* Br6Hg2KLi (R-3): r2SCAN+rVV10 electron density-of-states effective mass 0.53 mₑ, conduction band effective density of states Nc at room temperature 9.6e+18 per cm³, gap to the next-higher conduction band 0.62 eV, effective mass of holes 1.8 mₑ, hole density-of-states effective mass 5.8 mₑ, valence band effective density of states Nv at room temperature 3.5e+20 per cm³
* C6H4Cl4GaNSTe (P-1): r2SCAN+rVV10 electron density-of-states effective mass 5.4 mₑ, conduction band effective density of states Nc at room temperature 3.2e+20 per cm³, gap to the next-higher conduction band 0.51 eV, effective mass of holes 2.0 mₑ, hole density-of-states effective mass 3.6 mₑ, valence band effective density of states Nv at room temperature 1.7e+20 per cm³
* AmBeF6K (P2_1/m): r2SCAN electron density-of-states effective mass 34 mₑ, conduction band effective density of states Nc at room temperature 5e+21 per cm³, ΔE to next CB (same spin) 2.63 eV, splitting between the top valence band and the next same-spin band 0.01 eV
* F6K2MnV (Fm-3m): r2SCAN+U electron density-of-states effective mass 0.34 mₑ, conduction band effective density of states Nc at room temperature 5e+18 per cm³, ΔE to next CB (same spin) 2.47 eV, energy separation to the opposite-spin conduction band minimum 0.14 eV, effective mass of holes 20 mₑ, hole density-of-states effective mass 27 mₑ
* (NH4)2(N2H6)(SO4)2 (P-1): r2SCAN+rVV10 electron density-of-states effective mass 0.58 mₑ, conduction band effective density of states Nc at room temperature 1.1e+19 per cm³, gap to the next-higher conduction band 1.93 eV, effective mass of holes 9.5 mₑ, hole density-of-states effective mass 12 mₑ, valence band effective density of states Nv at room temperature 9.9e+20 per cm³
* BaFeN2 (Cmce): r2SCAN electron density-of-states effective mass 4.4 mₑ, conduction band effective density of states Nc at room temperature 2.3e+20 per cm³, ΔE to next CB (same spin) 0.06 eV, effective mass of holes 2.5 mₑ, hole density-of-states effective mass 6.6 mₑ, valence band effective density of states Nv at room temperature 4.2e+20 per cm³
* BaBr8CdSr2 (P2/m): r2SCAN+rVV10 electron density-of-states effective mass 0.54 mₑ, conduction band effective density of states Nc at room temperature 9.9e+18 per cm³, gap to the next-higher conduction band 1.59 eV, effective mass of holes 7.3 mₑ, hole density-of-states effective mass 10 mₑ, valence band effective density of states Nv at room temperature 8.1e+20 per cm³
* NaCaNpBr6 (P-31c): r2SCAN+rVV10 electron density-of-states effective mass 29 mₑ, conduction band effective density of states Nc at room temperature 3.9e+21 per cm³, ΔE to next CB (same spin) 0.00 eV, energy separation to the opposite-spin conduction band minimum 0.84 eV, effective mass of holes 37 mₑ, hole density-of-states effective mass 12 mₑ
* yttrium selenite (P-1): r2SCAN electron density-of-states effective mass 2.4 mₑ, conduction band effective density of states Nc at room temperature 9.3e+19 per cm³, gap to the next-higher conduction band 0.18 eV, effective mass of holes 4.0 mₑ, hole density-of-states effective mass 5.3 mₑ, valence band effective density of states Nv at room temperature 3.1e+20 per cm³
* RaCeCuS3 (Cmcm): r2SCAN+rVV10 electron density-of-states effective mass 0.67 mₑ, conduction band effective density of states Nc at room temperature 1.4e+19 per cm³, ΔE to next CB (same spin) 0.42 eV, hole density-of-states effective mass 30 mₑ, valence band effective density of states Nv at room temperature 4e+21 per cm³, splitting between the top valence band and the next same-spin band 0.00 eV
* C20H13ClO3 (P-1): r2SCAN+rVV10 electron density-of-states effective mass 9.8 mₑ, conduction band effective density of states Nc at room temperature 7.7e+20 per cm³, gap to the next-higher conduction band 0.00 eV, effective mass of holes 14 mₑ, hole density-of-states effective mass 13 mₑ, valence band effective density of states Nv at room temperature 1.2e+21 per cm³
* Ag5(AsO4)Se (P4/nmm): r2SCAN electron density-of-states effective mass 0.22 mₑ, conduction band effective density of states Nc at room temperature 2.6e+18 per cm³, gap to the next-higher conduction band 1.81 eV, effective mass of holes 0.75 mₑ, hole density-of-states effective mass 1.9 mₑ, valence band effective density of states Nv at room temperature 6.7e+19 per cm³
* CoO5Tc (C2/c): r2SCAN+U electron density-of-states effective mass 1.5 mₑ, conduction band effective density of states Nc at room temperature 4.4e+19 per cm³, ΔE to next CB (same spin) 0.18 eV, effective mass of holes 0.98 mₑ, hole density-of-states effective mass 1.7 mₑ, valence band effective density of states Nv at room temperature 5.8e+19 per cm³
* Au2P2Rb2S6 (C2/m): r2SCAN+rVV10 electron density-of-states effective mass 0.79 mₑ, conduction band effective density of states Nc at room temperature 1.8e+19 per cm³, gap to the next-higher conduction band 0.71 eV, effective mass of holes 1.3 mₑ, hole density-of-states effective mass 2.5 mₑ, valence band effective density of states Nv at room temperature 9.9e+19 per cm³
* BaHO2Sc (P3_221): r2SCAN electron density-of-states effective mass 3.7 mₑ, conduction band effective density of states Nc at room temperature 1.8e+20 per cm³, gap to the next-higher conduction band 0.02 eV, effective mass of holes 1.8 mₑ, hole density-of-states effective mass 2.4 mₑ, valence band effective density of states Nv at room temperature 9.6e+19 per cm³
* Na3PtO4 (P2/c): r2SCAN electron density-of-states effective mass 19 mₑ, conduction band effective density of states Nc at room temperature 2.1e+21 per cm³, ΔE to next CB (same spin) 0.00 eV, effective mass of holes 1.9 mₑ, hole density-of-states effective mass 2.3 mₑ, valence band effective density of states Nv at room temperature 8.5e+19 per cm³
* MnRb3S6Sc2 (C2/m): r2SCAN electron density-of-states effective mass 9.9 mₑ, conduction band effective density of states Nc at room temperature 7.8e+20 per cm³, ΔE to next CB (same spin) 1.13 eV, effective mass of holes 9.1 mₑ, hole density-of-states effective mass 10 mₑ, valence band effective density of states Nv at room temperature 7.9e+20 per cm³
* Br3CsRbTl (P2_1/m): r2SCAN+rVV10 electron density-of-states effective mass 5.9 mₑ, conduction band effective density of states Nc at room temperature 3.6e+20 per cm³, gap to the next-higher conduction band 0.00 eV, effective mass of holes 5.6 mₑ, hole density-of-states effective mass 7.6 mₑ, valence band effective density of states Nv at room temperature 5.2e+20 per cm³
* Be2O8P2Sr (P2_1/c): r2SCAN electron density-of-states effective mass 0.53 mₑ, conduction band effective density of states Nc at room temperature 9.6e+18 per cm³, gap to the next-higher conduction band 1.30 eV, effective mass of holes 25 mₑ, hole density-of-states effective mass 21 mₑ, valence band effective density of states Nv at room temperature 2.4e+21 per cm³
* MgO3Pt (Cmcm): r2SCAN electron density-of-states effective mass 4.3 mₑ, conduction band effective density of states Nc at room temperature 2.3e+20 per cm³, gap to the next-higher conduction band 0.00 eV, effective mass of holes 2.6 mₑ, hole density-of-states effective mass 5.3 mₑ, valence band effective density of states Nv at room temperature 3.1e+20 per cm³
* C13H13AgN2O2S (P-1): r2SCAN+rVV10 electron density-of-states effective mass 4.4 mₑ, conduction band effective density of states Nc at room temperature 2.3e+20 per cm³, gap to the next-higher conduction band 0.29 eV, effective mass of holes 2.2 mₑ, hole density-of-states effective mass 5.0 mₑ, valence band effective density of states Nv at room temperature 2.8e+20 per cm³
* EuZnB5O10 (P21/c): r2SCAN electron density-of-states effective mass 13 mₑ, conduction band effective density of states Nc at room temperature 1.1e+21 per cm³, ΔE to next CB (same spin) 0.00 eV, energy separation to the opposite-spin conduction band minimum 3.90 eV, effective mass of holes 12 mₑ, hole density-of-states effective mass 5.7 mₑ
* NpO8S2Tl (C2/m): r2SCAN electron density-of-states effective mass 31 mₑ, conduction band effective density of states Nc at room temperature 4.2e+21 per cm³, ΔE to next CB (same spin) 0.30 eV, energy separation to the opposite-spin conduction band minimum 0.77 eV, effective mass of holes 29 mₑ, hole density-of-states effective mass 14 mₑ
* calcite-type cadmium carbonate: r2SCAN electron density-of-states effective mass 0.69 mₑ, conduction band effective density of states Nc at room temperature 1.4e+19 per cm³, gap to the next-higher conduction band 1.38 eV, effective mass of holes 1.8 mₑ, hole density-of-states effective mass 5.1 mₑ, valence band effective density of states Nv at room temperature 2.9e+20 per cm³